Simulation summary

compound	symmetry	system	method	remark	result
tetragonal AlGaSb$_{2}$	P$\bar{4}$m2, tetragonal	$\mathrm{C_{i}}$ center, atomically ordered alloy	r2SCAN+rVV10 with HSE06 band edges	a charge may not be stable; a lower state may be missing; spin-orbit coupling matters here, and is left out	charge-state transition level (-1/-2) referenced to the VBM 0.97 eV; charge-state transition level (-1/-2) under the CBM 0.12 eV
tetragonal IrO$_{2}$	P4$_{2}$/mnm, tetragonal	rutile-type, [110] uniaxial tension, all other stress components relaxed	PBEsol	past the first instability in r2SCAN	true tensile stress at 15% strain 36.6 GPa; true tensile stress at 16.2% strain 35.9 GPa; true tensile stress at 17.5% strain 33.9 GPa